First-principles data

With TASK, we obtain for In on Hf's site near the interface of amorphous HfO2 on amorphous InGa3Zn2O8 (1.4 Å into the amorphous HfO2 from interface 2, at a site bonded to 6 O) (remark: one site in one model; the glass itself may hold the carrier; involves a charge at which the stack's own anions bond to each other; not converged with the cell's size; the same calculation in HSE06 missed its lab check) a defect level (+1/-1) above E_V of a-InGa3Zn2O8 of 0.07 eV. With HISS, we obtain for N_O defect near the interface between amorphous Al2O3 and the amorphous InGa3Zn2O8 beneath it (2.5 Å into the amorphous InGa3Zn2O8 from interface 1) (remark: one site in one model; a metastable level in HSE06; includes a wider rearrangement of the stack; the same calculation in HSE06 missed its lab check) a defect level (+1/0) above E_V of a-InGa3Zn2O8 of 2.39 eV.